Relaxed structures from a DFT study of these cases:
- an O vacancy near the interface of amorphous SiO2 on amorphous InGaZnO4 (model 2)
- an O vacancy with added H near the interface of amorphous SiO2 on amorphous InGaZnO4 (model 2)

They can include metastable forms and reference structures, such as a clean host or a free molecule. Learned potentials proposed many of the starting structures, and made any amorphous part.

A periodic cell (Ga20HIn20O149Si35Zn20, charge +3), relaxed in r2SCAN:
245
Lattice="11 0 0 0 11 0 0 0 26.7144" pbc="T T T"
O 1.303 6.93 0.036
In 8.343 5.81 0.092
Zn 8.97 1.134 0.206
O 6.982 1.444 0.204
Zn 10.676 3.425 0.576
O 7.214 3.961 0.605
O 6.575 6.899 0.664
O 6.725 9.467 0.845
Zn 5.842 0.159 0.956
Ga 2.502 10.509 1.05
O 9.705 10.521 0.957
Zn 2.817 7.665 1.112
O 9.761 7.735 1.156
Zn 0.026 6.301 1.616
Zn 2.348 2.539 1.693
O 3.861 6.25 1.727
O 9.545 2.373 1.83
O 1.487 9.071 1.758
O 4.178 10.981 1.78
O 0.982 4.109 1.949
O 1.565 0.824 2.088
O 9.159 5.336 2.084
In 8.473 9.177 2.127
Zn 10.497 0.665 2.443
In 7.91 3.432 2.626
In 5.699 6.595 2.553
O 3.41 3.303 3.058
In 2.75 5.263 3.216
O 1.141 6.689 3.195
O 6.571 1.993 3.333
O 7.49 7.648 3.304
Ga 4.511 10.191 3.451
O 8.914 10.715 3.507
O 6.803 5.078 3.63
Ga 1.568 8.475 3.579
In 0.074 3.491 3.727
Ga 8.543 6.063 3.699
O 3.481 8.666 3.688
O 6.316 10.152 3.729
Zn 4.787 2.363 3.988
Zn 1.891 0.671 4.121
Ga 7.339 0.632 4.343
O 0.198 1.542 4.273
O 3.792 0.579 4.441
O 9.227 4.026 4.414
O 4.431 6.194 4.393
O 0.873 9.879 4.592
Zn 6.888 8.675 5.013
Zn 10.064 0.019 5.133
O 1.571 4.521 5.123
O 9.442 6.696 5.203
Ga 5.783 5.176 5.35
Ga 3.745 7.668 5.444
O 8.605 1.284 5.564
O 1.816 7.702 5.614
O 4.669 3.607 5.664
O 6.692 6.822 5.944
O 4.97 9.019 5.955
Ga 2.84 3.509 6.149
In 0.372 6.191 6.069
O 6.101 0.95 6.167
O 8.24 9.534 6.165
O 2.514 1.696 6.439
In 9.101 3.129 6.427
In 4.226 0.086 6.492
O 7.195 4.374 6.457
Ga 1.08 9.351 6.456
Ga 8.275 5.986 6.617
O 10.972 10.833 6.913
O 4.143 6.572 6.993
Zn 6.123 2.718 7.13
Zn 7.747 0.262 7.178
O 9.842 5.1 7.257
O 2.623 9.878 7.321
Ga 0.97 1.273 7.422
O 10.936 2.77 7.417
Zn 5.712 7.735 7.405
O 10.856 8.25 7.572
Ga 9.041 8.759 7.59
O 2.753 4.011 7.944
O 7.961 2.082 8.007
O 1.327 6.125 8.09
O 8.194 7.139 8.164
Ga 3.18 5.837 8.334
Zn 0.466 4.345 8.428
O 4.392 0.598 8.619
O 8.316 9.932 8.848
O 5.423 3.1 8.925
Zn 3.297 2.421 8.954
O 5.489 8.72 8.975
In 3.612 9.617 9.135
O 1.593 1.275 9.203
Ga 0.703 7.613 9.218
Ga 8.755 6.145 9.639
Ga 8.262 2.562 9.716
O 7.884 4.507 9.653
O 2.581 7.737 9.722
Ga 5.941 4.583 9.834
O 4.405 5.751 9.769
Zn 9.719 10.51 10.034
O 10.488 6.476 10.091
O 9.725 1.478 10.233
In 5.246 1.231 10.428
Ga 0.465 2.052 10.38
O 0.535 3.853 10.377
In 6.942 8.937 10.4
O 0.153 9.166 10.43
O 7.143 2.004 11.05
O 3.682 2.549 10.961
O 3.438 10.475 11.033
O 7.998 7.127 11.074
Ga 3.698 6.995 11.189
O 6.016 10.549 11.468
Zn 0.182 5.207 11.563
O 8.649 9.796 11.609
O 5.899 4.713 11.687
In 1.604 9.922 11.738
O 5.352 7.819 11.788
Ga 4.099 3.992 11.936
O 0.587 1.11 12.113
H 10.646 0.855 12.245
O 3.024 5.505 12.247
In 9.687 8.088 12.252
In 7.647 0.483 12.457
O 2.797 8.18 12.458
In 6.759 6.474 12.767
O 10.873 6.485 12.837
In 4.453 9.62 12.781
Zn 6.521 3.509 13.426
Zn 1.435 7.264 13.516
O 0.374 9.152 13.475
O 9.309 0.717 13.683
O 6.346 1.622 13.665
O 10.165 3.537 13.691
O 4.606 3.717 13.684
O 7.903 4.877 13.697
O 2.491 10.622 13.703
O 8.218 7.719 13.828
In 0.558 2.142 14.042
In 3.576 5.308 14.404
O 5.345 6.564 14.41
O 5.537 10.323 14.367
O 2.209 3.128 14.617
Si 1.294 10.002 14.56
Si 9.034 4.177 14.664
Si 5.653 0.824 14.928
Si 9.627 0.071 15.124
O 0.314 0.233 15.095
O 2.246 6.67 15.229
O 4.249 1.481 15.412
O 8.046 3.093 15.41
Si 8.276 8.191 15.389
O 9.057 9.611 15.366
Si 3.208 2.624 15.807
Si 5.426 7.385 15.828
O 9.797 4.952 15.876
O 4.143 8.369 15.895
O 1.625 9.122 15.857
O 6.763 8.241 15.961
O 6.667 1.003 16.201
O 3.93 4.068 16.246
Si 2.631 7.917 16.253
O 9.287 1.018 16.36
O 9.064 7.289 16.449
Si 7.959 1.918 16.535
O 2.276 2.122 17.006
O 5.21 6.241 16.967
Si 9.412 5.885 17.162
Si 4.712 4.803 17.506
O 2.521 7.559 17.792
O 5.938 3.893 17.943
O 8.063 2.524 18.015
O 8.185 5.2 17.972
O 10.578 6.175 18.234
O 0.421 0.826 18.294
Si 1.706 1.823 18.483
Si 7.431 3.9 18.582
O 3.64 4.897 18.674
O 1.248 3.197 19.197
O 9.847 9.745 19.287
O 2.855 1.077 19.357
Si 2.557 7.922 19.381
Si 10.731 0.094 19.57
O 3.002 9.447 19.604
Si 10.835 6.54 19.809
O 1.098 7.538 19.926
O 7.401 3.871 20.184
Si 3.76 5.408 20.219
O 3.613 7.008 20.172
O 9.773 1.138 20.366
Si 2.57 10.817 20.351
O 9.639 7.405 20.486
Si 1.186 3.937 20.642
O 0.077 5.125 20.575
Si 9.255 8.973 20.632
O 0.975 10.744 20.565
O 5.208 5.12 20.788
O 7.659 9.037 20.946
O 2.601 4.636 21.017
Si 6.472 4.371 21.422
O 0.927 2.785 21.749
O 3.287 0.047 21.767
Si 9.306 0.578 21.821
O 9.799 9.981 21.843
O 7.688 0.514 21.921
O 5.548 9.859 22.192
Si 7.144 9.985 22.183
O 5.904 3.119 22.277
O 7.268 5.427 22.31
Si 4.355 10.669 22.907
O 9.964 1.504 22.966
Si 0.405 2.225 23.162
O 9.56 4.938 23.44
O 8.777 7.36 23.362
Si 8.21 5.846 23.543
O 5.005 0.983 23.598
Si 5.369 2.552 23.672
O 7.727 9.671 23.673
O 1.329 1.171 24.007
O 3.669 9.765 24.064
O 3.974 3.259 24.191
O 0.445 3.444 24.219
Si 8.789 8.644 24.343
O 0.885 5.97 24.351
Si 10.728 4.845 24.517
O 6.496 2.856 24.811
O 10.228 9.176 24.785
O 3.141 7.269 24.869
O 7.507 5.625 24.954
Si 3.916 8.66 25.207
O 5.509 8.385 25.337
Si 2.032 6.245 25.45
Si 1.146 1.219 25.623
Si 3.463 3.411 25.709
O 8.084 8.177 25.763
O 2.747 4.84 25.918
O 10.197 4.877 26.086
O 10.731 1.788 26.175
O 2.36 2.262 26.25
O 1.43 10.747 26.237
Si 6.367 2.907 26.425
Si 6.635 8.254 26.466
O 4.74 3.099 26.708
O 3.472 9.133 26.693
In 10.942 9.066 26.694

A periodic cell (Ga20In20O149Si35Zn20, charge +2), relaxed in HSE06:
244
Lattice="11 0 0 0 11 0 0 0 26.7144" pbc="T T T"
In 8.246 5.648 0.025
O 1.314 6.898 0.042
In 10.927 9.137 0.027
Zn 8.931 1.158 0.177
O 6.921 1.373 0.162
Zn 10.664 3.427 0.599
O 7.173 3.877 0.593
O 6.588 6.831 0.66
O 6.762 9.398 0.844
Zn 5.826 0.052 0.913
Ga 2.518 10.523 1.047
O 9.677 10.578 0.959
Zn 2.81 7.672 1.102
O 9.868 7.882 1.318
Zn 0.014 6.338 1.621
Zn 2.331 2.586 1.715
O 9.46 2.374 1.755
O 3.901 6.302 1.751
O 1.531 9.094 1.76
O 4.19 10.953 1.788
O 0.944 4.094 1.974
O 9.117 5.388 2.016
O 1.588 0.85 2.058
In 8.495 9.228 2.174
Zn 10.47 0.745 2.432
In 5.727 6.638 2.571
In 7.93 3.451 2.656
O 3.415 3.365 3.055
In 2.809 5.325 3.248
O 1.202 6.708 3.159
O 7.486 7.687 3.31
O 6.578 2.056 3.377
Ga 4.522 10.22 3.484
O 8.913 10.766 3.528
O 6.827 5.118 3.623
Ga 1.589 8.492 3.584
Ga 8.556 6.104 3.666
O 3.494 8.702 3.72
O 6.329 10.197 3.73
In 0.173 3.568 3.837
Zn 4.778 2.411 4.009
Zn 1.895 0.661 4.076
O 0.22 1.585 4.21
O 3.795 0.612 4.45
Ga 7.331 0.682 4.374
O 9.27 4.059 4.365
O 4.462 6.25 4.41
O 0.891 9.907 4.576
Zn 6.896 8.726 5.039
Zn 10.086 0.097 5.133
O 1.616 4.599 5.144
O 9.453 6.709 5.177
Ga 5.815 5.22 5.346
Ga 3.754 7.723 5.469
O 8.62 1.345 5.563
O 1.813 7.742 5.602
O 4.689 3.68 5.662
O 6.701 6.859 5.962
O 4.992 9.072 5.96
In 0.365 6.268 6.13
O 6.117 0.989 6.162
Ga 2.879 3.597 6.2
O 8.238 9.581 6.204
In 9.113 3.188 6.412
O 7.229 4.414 6.425
In 4.239 0.143 6.515
O 2.589 1.778 6.46
Ga 1.101 9.41 6.453
Ga 8.289 6.035 6.615
O 0.037 10.917 6.877
O 4.125 6.657 7.017
Zn 6.159 2.764 7.134
Zn 7.777 0.318 7.196
O 0.021 2.881 7.223
O 9.837 5.149 7.253
O 2.662 9.889 7.318
Ga 1.01 1.367 7.401
Zn 5.716 7.778 7.425
O 10.863 8.311 7.544
Ga 9.047 8.803 7.623
O 7.998 2.147 7.991
O 2.775 4.119 7.974
O 1.293 6.18 8.099
O 8.212 7.173 8.173
Zn 0.514 4.347 8.421
Ga 3.167 5.969 8.392
O 4.437 0.587 8.631
O 5.434 3.132 8.902
O 8.36 9.962 8.893
Zn 3.345 2.502 8.97
O 5.524 8.74 9.015
O 1.614 1.438 9.149
In 3.636 9.619 9.142
Ga 0.715 7.701 9.23
O 2.652 7.679 9.648
Ga 8.29 2.58 9.718
O 7.894 4.536 9.677
Ga 8.757 6.185 9.66
O 4.451 5.771 9.785
Ga 5.951 4.579 9.857
O 10.472 6.601 10.113
Zn 9.793 10.551 10.081
O 9.76 1.525 10.17
O 0.468 3.888 10.348
O 0.334 9.307 10.306
In 6.987 8.953 10.428
In 5.236 1.171 10.47
Ga 0.503 2.066 10.455
O 7.151 1.961 11.007
O 3.753 2.566 10.953
O 3.507 10.489 11.028
O 7.984 7.129 11.111
Ga 3.73 7.005 11.193
Zn 0.141 5.244 11.535
O 6.079 10.53 11.516
O 8.713 9.782 11.63
O 5.906 4.688 11.715
O 5.367 7.807 11.823
In 1.602 10.155 11.754
O 0.841 1.146 12.007
Ga 4.105 3.999 11.95
O 3.045 5.518 12.246
In 7.709 0.51 12.449
In 9.652 8.084 12.359
O 2.795 8.224 12.373
In 6.737 6.439 12.787
O 10.865 6.498 12.841
In 4.453 9.596 12.773
Zn 1.453 7.32 13.429
Zn 6.468 3.482 13.505
O 0.366 9.147 13.458
O 6.317 1.586 13.652
O 10.136 3.529 13.674
O 4.55 3.712 13.705
O 2.482 10.58 13.75
O 9.236 0.733 13.793
In 0.47 2.025 13.81
O 7.846 4.839 13.774
O 8.171 7.671 13.873
In 3.526 5.299 14.403
O 5.303 6.546 14.424
O 5.464 10.301 14.386
O 2.079 3.02 14.606
Si 1.255 9.981 14.57
Si 9.024 4.122 14.673
Si 5.607 0.803 14.914
O 0.273 0.199 15.105
Si 9.601 0.028 15.181
O 2.216 6.682 15.175
O 4.221 1.492 15.393
O 8.085 3.007 15.431
Si 8.234 8.154 15.427
O 9.046 9.548 15.368
Si 3.114 2.583 15.762
Si 5.38 7.353 15.843
O 9.767 4.922 15.881
O 4.107 8.342 15.931
O 1.579 9.098 15.87
O 6.72 8.203 15.996
O 6.62 0.972 16.19
O 3.811 4.053 16.232
Si 2.585 7.893 16.234
O 9.225 0.887 16.469
Si 7.931 1.841 16.55
O 9.012 7.251 16.49
O 2.283 2.07 17.028
O 5.148 6.196 16.965
Si 9.366 5.835 17.164
Si 4.645 4.75 17.472
O 2.455 7.492 17.764
O 5.886 3.84 17.864
O 7.997 2.466 18.025
O 8.134 5.145 17.957
O 10.522 6.116 18.249
O 0.415 0.791 18.314
Si 1.702 1.786 18.486
Si 7.36 3.851 18.54
O 3.636 4.837 18.694
O 1.245 3.158 19.205
Si 2.515 7.875 19.34
O 9.839 9.709 19.3
O 2.84 1.037 19.375
O 2.953 9.403 19.548
Si 10.723 0.057 19.578
Si 10.805 6.492 19.808
O 1.07 7.484 19.912
O 7.305 3.838 20.139
O 3.583 6.982 20.137
Si 3.735 5.387 20.219
Si 2.553 10.758 20.333
O 9.763 1.094 20.377
O 9.63 7.371 20.499
Si 1.171 3.905 20.639
O 0.053 5.081 20.575
Si 9.257 8.938 20.641
O 0.963 10.697 20.572
O 5.164 5.135 20.843
O 2.572 4.624 21.019
O 7.666 9.002 20.964
Si 6.444 4.364 21.403
O 0.92 2.757 21.749
O 3.29 10.943 21.741
Si 9.31 0.539 21.833
O 9.799 9.944 21.853
O 7.698 0.469 21.957
O 7.305 5.412 22.238
O 5.574 9.816 22.207
Si 7.166 9.938 22.21
O 5.902 3.118 22.277
Si 4.363 10.621 22.887
O 9.964 1.475 22.968
Si 0.399 2.205 23.161
O 9.562 4.91 23.425
O 8.797 7.322 23.364
O 4.977 0.966 23.542
Si 8.211 5.812 23.499
Si 5.346 2.528 23.651
O 7.743 9.613 23.7
O 1.32 1.157 24.008
O 3.705 9.727 24.06
O 3.957 3.234 24.17
O 0.44 3.432 24.205
O 0.879 5.95 24.36
Si 8.81 8.587 24.365
Si 10.721 4.827 24.51
O 6.463 2.805 24.802
O 10.233 9.131 24.824
O 7.456 5.571 24.875
O 3.143 7.253 24.871
Si 3.939 8.629 25.21
O 5.529 8.334 25.358
Si 2.03 6.233 25.452
Si 1.135 1.224 25.623
Si 3.446 3.394 25.684
O 8.116 8.077 25.776
O 2.76 4.83 25.897
O 10.158 4.854 26.062
O 10.725 1.797 26.162
O 2.341 2.267 26.229
O 1.428 10.756 26.24
Si 6.32 2.834 26.413
Si 6.667 8.185 26.474
O 4.708 3.064 26.687
O 3.492 9.137 26.675

A periodic cell (Ga20In20O149Si35Zn20, charge +2), relaxed in HSE06:
244
Lattice="11 0 0 0 11 0 0 0 26.7144" pbc="T T T"
Zn 9.014 1.092 0.121
O 6.965 1.368 0.101
O 3.592 9.05 0.114
O 7.25 3.87 0.491
Zn 10.711 3.463 0.597
O 6.761 6.848 0.682
Zn 5.865 0.039 0.84
O 6.853 9.405 0.864
O 9.782 10.487 0.867
Ga 2.586 10.508 1.054
Zn 2.759 7.573 1.217
O 9.895 7.769 1.252
O 9.517 2.312 1.718
Zn 2.354 2.597 1.673
O 4.046 6.25 1.705
O 4.253 0.026 1.788
O 1.517 9.172 1.801
O 0.975 4.096 2.029
O 9.089 5.292 1.991
O 1.636 0.861 2.092
In 8.617 9.141 2.115
Zn 10.876 6.427 2.18
Zn 10.61 0.702 2.299
In 7.961 3.442 2.516
In 5.822 6.658 2.545
O 3.494 3.308 3.006
O 1.588 6.821 2.975
In 2.954 5.264 3.198
O 6.656 2.024 3.304
O 7.555 7.658 3.376
O 9.076 10.722 3.419
Ga 4.588 10.298 3.478
O 6.843 5.094 3.635
Ga 1.687 8.594 3.606
Ga 8.595 6.011 3.687
O 3.582 8.78 3.722
O 6.389 10.21 3.767
In 0.174 3.607 3.867
Zn 4.87 2.403 3.985
Ga 7.546 0.621 4.089
Zn 1.946 0.758 4.094
O 0.251 1.637 4.299
O 9.208 3.981 4.33
O 10.189 6.647 4.312
O 4.516 6.287 4.414
O 3.857 0.659 4.498
O 0.976 9.993 4.626
Zn 10.146 0.09 5.104
O 1.684 4.632 5.122
Zn 6.909 8.701 5.054
Ga 5.82 5.188 5.298
Ga 3.796 7.747 5.437
O 8.531 1.208 5.531
O 4.701 3.677 5.572
O 1.872 7.831 5.597
In 0.426 6.338 5.996
O 5.036 9.081 5.975
O 6.702 6.815 6.06
O 8.324 9.468 6.135
Ga 2.927 3.627 6.169
In 9.012 3.111 6.273
O 7.179 4.326 6.445
O 2.535 1.83 6.537
Ga 1.155 9.512 6.492
In 4.223 0.18 6.563
O 6.014 1.074 6.59
O 9.749 5.388 6.888
O 0.019 10.992 6.905
Ga 8.01 5.908 6.973
O 4.036 6.718 7.042
Zn 7.739 0.282 7.212
O 10.902 3.067 7.182
Ga 0.865 1.531 7.366
Zn 6.193 2.808 7.399
O 2.707 10.01 7.396
Zn 5.568 7.848 7.493
O 10.922 8.354 7.504
Ga 9.078 8.745 7.594
O 3.083 4.097 7.938
O 8.15 2.146 8.005
O 1.17 6.105 8.206
Ga 3.048 5.935 8.346
O 8.209 7.163 8.344
Zn 10.895 4.56 8.447
O 8.394 9.997 8.777
Zn 3.148 2.366 8.875
O 4.388 0.857 8.98
O 5.463 8.889 9.049
O 6.382 3.805 9.099
O 1.348 1.629 9.156
Ga 0.77 7.913 9.253
In 3.595 9.852 9.304
O 2.636 7.914 9.645
Ga 8.086 2.915 9.66
O 9.234 4.469 9.711
Zn 9.95 10.527 9.834
O 4.148 5.874 9.86
Ga 8.926 6.277 9.855
O 0.67 9.708 10.036
Ga 5.212 4.454 10.285
O 10.424 7.218 10.283
O 9.547 1.479 10.396
In 7.034 8.956 10.355
Ga 0.291 2.076 10.575
O 3.874 3.114 10.667
O 0.826 3.858 10.901
In 5.073 1.259 11.032
O 7.844 7.048 11.127
O 7.141 2.227 11.152
Ga 3.598 7.171 11.182
O 3.558 10.702 11.289
O 8.879 9.653 11.394
O 6.28 10.567 11.499
Ga 2.55 4.018 11.619
O 5.287 7.837 11.837
In 1.564 10.23 11.877
In 8.147 0.541 11.953
O 5.79 4.729 11.983
O 0.788 1.177 12.06
O 2.822 5.778 12.219
In 9.611 7.956 12.337
Zn 10.783 4.652 12.361
O 2.742 8.435 12.427
In 6.607 6.383 12.799
In 4.589 9.564 12.809
Zn 6.76 3.286 12.892
O 10.783 6.397 12.916
O 5.455 1.894 13.168
O 2.482 3.47 13.348
Zn 1.426 7.248 13.295
O 0.217 9.126 13.322
O 10.343 3.321 13.686
O 7.991 4.466 13.754
O 8.094 7.388 13.818
O 8.42 0.464 13.912
In 1.055 1.952 13.978
O 1.963 10.896 13.981
In 3.322 5.116 14.276
O 5.105 6.285 14.394
O 5.211 10.572 14.388
Si 5.209 1.148 14.614
Si 0.798 9.985 14.612
Si 9.197 3.912 14.714
O 10.706 0.077 15.131
O 2.07 6.585 15.094
O 3.792 1.688 15.182
Si 9.087 10.786 15.182
O 8.997 9.183 15.288
Si 8.035 7.91 15.363
O 6.467 8.202 15.648
O 3.884 8.342 15.575
O 6.273 1.656 15.725
O 8.633 2.745 15.653
Si 5.136 7.323 15.676
O 1.464 2.761 15.775
O 9.867 4.982 15.75
O 1.285 8.991 15.77
Si 2.399 7.865 16.064
Si 2.974 2.595 16.208
O 3.761 4.12 16.194
O 8.432 0.327 16.538
Si 7.687 1.751 16.491
O 8.491 6.951 16.55
O 4.932 6.378 16.96
Si 9.368 5.714 17.113
Si 4.612 4.871 17.428
O 2.454 7.589 17.628
O 3.063 2.033 17.691
O 5.979 4.118 17.663
O 7.598 2.231 18.021
O 8.463 4.746 18.018
O 10.505 6.288 18.107
O 0.681 0.853 18.433
Si 7.313 3.74 18.498
O 3.707 4.834 18.731
Si 1.947 1.832 18.832
Si 2.514 7.973 19.2
O 9.837 9.83 19.245
O 1.345 3.254 19.283
O 2.925 9.51 19.442
Si 10.805 0.104 19.587
Si 10.795 6.605 19.684
O 1.079 7.57 19.787
O 2.844 1.131 19.982
O 3.607 7.1 19.98
O 7.133 3.81 20.08
Si 3.759 5.521 20.208
O 9.865 1.176 20.376
O 9.623 7.475 20.395
O 0.041 5.2 20.466
Si 2.515 10.648 20.525
Si 9.245 9.036 20.573
O 0.919 10.572 20.648
Si 1.188 4.069 20.668
O 5.175 5.342 20.898
O 7.659 9.104 20.933
O 2.566 4.839 21.042
Si 6.411 4.443 21.373
Si 9.362 0.614 21.818
O 0.928 2.94 21.797
O 9.782 10.002 21.821
O 7.746 0.563 21.959
O 3.176 10.489 21.959
O 5.81 3.233 22.247
O 7.416 5.386 22.172
Si 7.229 10.024 22.224
O 5.641 9.879 22.317
O 10.039 1.519 22.967
Si 4.381 10.597 22.997
Si 0.457 2.278 23.179
O 8.81 7.366 23.3
O 4.833 1.085 23.405
O 9.668 4.976 23.397
Si 8.286 5.835 23.445
Si 5.277 2.607 23.604
O 7.843 9.688 23.7
O 1.398 1.22 24
O 3.939 3.356 24.184
O 0.496 3.461 24.267
O 0.976 5.988 24.307
Si 8.893 8.617 24.319
O 3.882 9.871 24.341
Si 10.809 4.882 24.501
O 6.441 2.783 24.73
O 7.539 5.584 24.827
O 3.264 7.305 24.809
O 10.339 9.103 24.766
Si 4.041 8.63 25.335
Si 2.104 6.343 25.401
O 5.623 8.301 25.413
Si 1.226 1.252 25.621
Si 3.475 3.5 25.711
O 8.216 8.114 25.747
O 2.788 4.938 25.952
O 10.248 4.892 26.046
O 10.809 1.791 26.181
O 1.572 10.791 26.226
O 2.384 2.351 26.255
Si 6.358 2.833 26.343
Si 6.79 8.191 26.484
O 1.375 7.128 26.614
O 4.763 3.124 26.667
In 8.367 5.664 26.684
In 0.061 8.99 26.676
